Computed values

When O on C's site in C (Fd-3m) (charge -1, Cs but nearly C2v symmetry) is calculated with r2SCAN, the average O–C bond length over 2 bonds to the defect O is 1.402 Å and the net spin magnetic moment is 1 Bohr magnetons.